reaction Mo(CH2CHCH2)Cp(CO)2* → Mo(CH2CHCH2)Cp(CO)* + CO* on Mo(321) precovered with 10.8 O per nm², A = 1.67 nm² by harmonic transition-state theory on RPBE//rev-vdW-DF2 (remark: the barrier may be far too high, as the path may not begin at the reactant's lowest pose; the saddle has no imaginary mode on a rigid slab; may be too fast, as any rise to the separated fragments isn't counted) -> log10 of the reactive sticking coefficient at 300 °C, neglecting site blocking by the layer -38.7